{"formula": "dititanium nitride (Ti2N)", "sg": "P42/mnm", "case": "Br in an interstitial position (Br_i), most stable site, Br next to 8 Ti and 4 N", "xc": "DFT-r2SCAN", "q_Bader(Br) [e]": -0.92, "QTAIM atomic basin volume of Br [Å³]": 18.0}
{"formula": "p(2×2)-O/Ir(111) (0.25 ML, fcc hollow)", "case": "Br atom (bonded to 3 Ir of the surface) of reacted TiBr4 (split into Br3Ti (on Ir and O) and Br (on Ir)), coverage 0.98 per nm²", "xc": "r2SCAN on r2SCAN+rVV10 geometries", "remark": "other products may be lower", "ground-state q_Bader(Br) [e]": -0.17, "QTAIM charge of Br in the presence of the core hole, including the hole's charge [e]": 0.12, "increase in the adsorbate's Bader electron population with the core hole (an overestimate of the charge transfer)": 0.75}